DFT results

compound, symmetry, case, functional, remark, Rh-rich activation energy for diffusion via equilibrium vacancies [eV], Si-rich activation energy for diffusion via equilibrium vacancies [eV]
RhSi, "Pnma, No. 62", "niobium diffusion via vacancies, on Rh's site, paired with a vacancy of Rh, axes b < a < c, rich limits set by the pure elements or spontaneous vacancies, ignoring other compounds", PBEsol on r2SCAN geometries, the same calculation in r2SCAN missed its lab check; may not be converged with the cell's size; an upper bound; diffusion in real samples may be far faster, 5.30, 3.53